Calculated properties

Crystal & Symmetry & Case & Method & Remark & E_f [eV] \\
\hline
orthorhombic La₃Pt₄Ge₄ & Immm & neutral native platinum interstitial (Ptᵢ), 33-atom supercell, elemental reference states & DFT (r2SCAN) & - & -0.1 \\
triclinic Pt₂Pd₁₃ & P1̄ & neutral vacancy on the palladium sublattice (VPd) (site 6 of 7), 30-atom supercell, Pd-rich conditions & DFT (LDA) & doubtful: it includes the strain energy of another functional's geometry & 1.9 \\
orthorhombic Nb₈Al & Fmmm & neutral vacancy on the niobium sublattice (VNb) (next to 1 Al and 13 Nb), 36-atom supercell, Al-rich conditions & r2SCAN+SOC & doubtful: it includes the strain energy of another functional's geometry & 2.9 \\
tetragonal Ge₂Si & I4₁/amd & neutral vacancy on the silicon sublattice (VSi), 30-atom supercell, Ge-rich conditions & optB86b-vdW & doubtful: it includes the strain energy of another functional's geometry & 2.5 \\
cubic CsMnCl₃ & Pm3̄m & neutral vacancy on the manganese sublattice (VMn), 40-atom supercell, elemental reference states & DFT-PBEsol & - & 1.5 \\
trigonal Y₉In₃O₂ & P3̄m1 & neutral vacancy on the oxygen sublattice (VO), 28-atom supercell, elemental reference states & SevenNet-0 (machine-learned potential) & - & 6.4 \\
cubic Hf₆PtBi & Pm3̄ & neutral vacancy on the bismuth sublattice (VBi), 32-atom supercell, elemental reference states & PET-OMat-S (machine-learned potential) & - & 2.8 \\
monoclinic ordered Hf₀.₂Zr₀.₈C & C2/m & neutral vacancy on the carbon sublattice (VC) (site 3 of 3), 30-atom supercell, elemental reference states & r2SCAN+SOC & doubtful: it includes the strain energy of another functional's geometry & 1.2 \\
trigonal TiPtS₄ & P3̄m1 & neutral titanium-on-platinum antisite defect (TiPt), 36-atom supercell, elemental reference states & r2SCAN+rVV10 & - & -2.7 \\
hexagonal Al₂O₃ & P6₃/mmc & neutral vacancy on the aluminum sublattice (VAl) (6-fold site), 40-atom supercell, Al-rich conditions & DFT-PBEsol & - & 11.5 \\
YAsTe & P4/nmm & neutral As vacancy, 48-atom cell, from the pure elements & vdW-DF3-opt2 & doubtful: it includes the strain energy of another functional's geometry & 1.3 \\
tetragonal ScZnGa₅ & P4/mmm & neutral vacancy on the gallium sublattice (VGa) (12-fold site), 28-atom supercell, elemental reference states & DFT-PBEsol & - & 0.5 \\
tetragonal TiNbZn₂ & P4/mmm & neutral vacancy on the titanium sublattice (VTi), 32-atom supercell, elemental reference states & hybrid DFT (HSE06) & doubtful: it includes the strain energy of another functional's geometry & 2.7 \\
NbMoCoAl9 & P312 & neutral Al vacancy (site 3 of 4), 36-atom cell, from the pure elements & PET-OMat-S (machine-learned potential) & - & 1.5 \\
orthorhombic ordered AlP₀.₂₅As₀.₇₅ & Pmn2₁ & neutral vacancy on the arsenic sublattice (VAs) (site 3 of 3), 32-atom supercell, elemental reference states & hybrid DFT (HSE06) & doubtful: it includes the strain energy of another functional's geometry & 4.5 \\
tetragonal MnRhPt₆ & I4/mmm & neutral rhodium-on-platinum antisite defect (RhPt) (site 2 of 2), 32-atom supercell, elemental reference states & PET-OMat-S (machine-learned potential) & - & 0.1 \\
monoclinic SrAlVO₅ & C2/c & neutral vacancy on the oxygen sublattice (v_O) (4-fold site), 32-atom supercell, elemental reference states & DFT (r2SCAN) & - & 5.6 \\
GaAl2AsSb2 & Cm & neutral Al vacancy (next to 1 As and 3 Sb), 36-atom cell, from the pure elements & DFT-PBEsol & - & 2.6 \\
tetragonal MgTl₂SnS₄ & I4̄2m & neutral native sulfur interstitial (Sᵢ), 32-atom supercell, elemental reference states & r2SCAN+rVV10 & - & 1.2 \\
langasite Ba₃Fe₃Si₂TaO₁₄ & - & neutral vacancy on the oxygen sublattice (VO) (site 1 of 3), 46-atom supercell, elemental reference states & hybrid DFT (HSE06) & not the ground state & 5.6 \\
monoclinic Ga₆PAs₄Sb & Pm & neutral vacancy on the gallium sublattice (VGa) (next to 2 As, 1 P and 1 Sb), 24-atom supercell, elemental reference states & DFT-PBEsol & doubtful & 2.4 \\
Sr3MgAg8 & Cm & neutral Mg-on-Sr antisite (next to 12 Ag, 3 Mg and 1 Sr), 36-atom cell, from the pure elements & hybrid DFT (HSE06) & doubtful: it includes the strain energy of another functional's geometry & 0.1 \\
Ru2PtAg & Cm & neutral Ru-on-Pt antisite, 36-atom cell, from the pure elements & DFT (LDA) & doubtful: it includes the strain energy of another functional's geometry & 0.7 \\
Ag3Cu4 & P1 & neutral Ag vacancy (next to 5 Ag and 7 Cu), 35-atom cell, Cu-rich & WC & doubtful: it includes the strain energy of another functional's geometry & 1.6 \\
trigonal ZrSn₂O₆ & P3̄1m & neutral vacancy on the oxygen sublattice (VO), 27-atom supercell, elemental reference states & MACE-MPA-0 (machine-learned potential) & - & 4.5 \\
triclinic GaAsS₃Se & P1 & neutral selenium-on-sulfur antisite defect (SeS) (site 3 of 3), 36-atom supercell, elemental reference states & MACE-MPA-0 (machine-learned potential) & - & 0.1 \\
Hf3Ta2NbC6 & P-1 & neutral O interstitial, 24-atom cell, from the pure elements & SevenNet-0 (machine-learned potential) & - & 0.2 \\
cubic Rh₃Sn₇ & Im3̄m & neutral vacancy on the tin sublattice (VSn) (7-fold site), 40-atom supercell, Sn-rich conditions & PET-OMat-S (machine-learned potential) & - & 0.5 \\
Bi2Sb4SeTe8 & P3m1 & neutral Bi vacancy (site 1 of 2), 45-atom cell, from the pure elements & r2SCAN+D3(BJ) & - & 2.3 \\
triclinic Y₃Pt₈Cu & P1 & neutral vacancy on the platinum sublattice (VPt) (site 4 of 4), 36-atom supercell, elemental reference states & MS-B86bl & doubtful: it includes the strain energy of another functional's geometry & 2.3 \\
monoclinic Pb₆S₂SeTe₃ & C2/m & neutral lead-on-sulfur antisite defect (PbS), 36-atom supercell, elemental reference states & DFT (r2SCAN) & doubtful & 2.5 \\
Li2MgRuO4 & P2/m & neutral Li-on-Ru antisite, 32-atom cell, from the pure elements & DFT-PBEsol & doubtful: the cell isn't fully relaxed & -1.1 \\